Computed values

Crystal; Space group; System; Theory; Ionization potential [eV]
rhombohedral CdZn4S2Te3; #160; (11-20) slab, thickness t = 4.2 Å; PBEsol+D3(BJ); 5.71
Sc4N2Se3; C2/m; (010) surface, 3.7 Å film; DFT (PBEsol); 6.03
Ti2Se3; P21/m; (010) surface, 7.0 Å film; DFT-LDA; 5.13
orthorhombic KNaPdSe2; #36; (110) slab, thickness t = 14.3 Å; BEEF-vdW; 3.95